DFT results

Calculations on V₂MoSe₄S₂ (P3m1) with r2SCAN+rVV10 yield a Vzz(Mo) of -8.64 ×10²¹ V/m², an EFG asymmetry (Mo) of 0.00, a modulus of the molybdenum nuclear quadrupole coupling e²Qq/h of 4.60 MHz and a highest pure quadrupole resonance frequency of molybdenum of 1.38 MHz.
Calculations on CoRh₃ (P6₃/mmc) with r²SCAN yield an average atomic basin volume of cobalt from Bader analysis of 10.1 Å³ and an average atomic basin volume of rhodium from Bader analysis of 14.3 Å³.
With r2SCAN+rVV10, we obtain for RhTh₂Br₂ (R3̄m) a volume per atom of 30 Å³/atom.
With r²SCAN, we obtain for Na2Cu2SnS4 (C2/m) a Vzz(Na) of 0.66 ×10²¹ V/m², an EFG asymmetry (Na) of 0.57, a modulus of the sodium nuclear quadrupole coupling e²Qq/h of 1.66 MHz, a highest pure quadrupole resonance frequency of sodium of 0.872 MHz, a Vzz(Cu) of 2.12 ×10²¹ V/m² and an EFG asymmetry (Cu) of 0.29.
Calculations on Sr₄P₂O (P2₁/m) with r2SCAN+rVV10 yield an electron eff. mass (2° off the (100) normal) of 0.21 m_e, an electron effective mass along the b axis of 0.22 m_e and an effective mass mn* for electrons 2° away from the c axis of 0.59 m_e.
Calculations on Y₃NbO₇ (P1̄) with r²SCAN yield a bulk/shear modulus ratio of 1.91, a longitudinal speed of sound of 7.18 km/s, a transverse speed of sound of 3.99 km/s, a vm of 4.44 km/s, a Debye temperature of 558 K and a minimum lattice thermal conductivity κ_min of 1.5 W/(m K).
Calculations on Sr₂RhPt₃Sb₄ (P4̄m2) with r²SCAN yield an average atomic basin volume of strontium from Bader analysis of 19.1 Å³, an average atomic basin volume of rhodium from Bader analysis of 22.1 Å³, an average atomic basin volume of platinum from Bader analysis of 26.0 Å³ and an average atomic basin volume of antimony from Bader analysis of 23.3 Å³.
With r²SCAN, we obtain for Ba₂Ag₁₅Ga₂ (R3̄m) a Vzz(Ba) of 2.99 ×10²¹ V/m², an EFG asymmetry (Ba) of 0.00, a modulus of the barium nuclear quadrupole coupling e²Qq/h of 17.1 MHz, a highest pure quadrupole resonance frequency of barium of 8.54 MHz, a Vzz(Ga) of -11.0 ×10²¹ V/m² and an EFG asymmetry (Ga) of 0.00.
Calculations on Nb₂CoIrSn₂ (Pm) with r²SCAN yield a Nb–Co nearest-neighbor distance of 2.53 Å, a Co–Sn nearest-neighbor distance of 2.56 Å, a Nb–Ir nearest-neighbor distance of 2.64 Å and an Ir–Sn nearest-neighbor distance of 2.66 Å.
Calculations on LaMg₁₁Rh (C2/m) with r²SCAN yield a width of the hyperbolic region of 0.00 eV and a mean interband ε″ (800–2500 nm) of 49.
With r²SCAN, we obtain for BaZn₃Al₄ (P4/mmm) a Zn–Al nearest-neighbor distance of 2.62 Å, a smallest zinc–zinc separation d_min of 2.62 Å and a Ba–Zn nearest-neighbor distance of 3.35 Å.
Calculations on TiNbMoCo (F4̄3m) with r²SCAN yield a C11 of 335 GPa, a C12 of 112 GPa and a C44 of 76.8 GPa.
Calculations on CaIn₂Te₄ (Cccm) with r2SCAN+rVV10 yield a C11 of 73.8 GPa, a C12 of 16.8 GPa, a C13 of 15.3 GPa, a C22 of 46.7 GPa, a C23 of 14.9 GPa and a C33 of 53.6 GPa.
With r²SCAN, we obtain for TiTaRh2 (P4/mmm) a Ti-3d N(EF) per eV per Ti atom of 1.24, a Ta-5d N(EF) per eV per Ta atom of 0.89 and a Rh-4d N(EF) per eV per Rh atom of 0.37.
With r²SCAN, we obtain for LiScMo₂O₈ (P3̄m1) a calculated energy gap of 4.1 eV.
Calculations on IrSbAs (P2₁/c) with r2SCAN shifted to the HSE06 gap yield a refractive index at 589 nm for light polarized along b of 4.70, an index of refraction at 589 nm along a principal axis tilted 39° from a of 4.93 and a principal index of refraction at λ = 589 nm with vibration direction 16° from c of 4.89.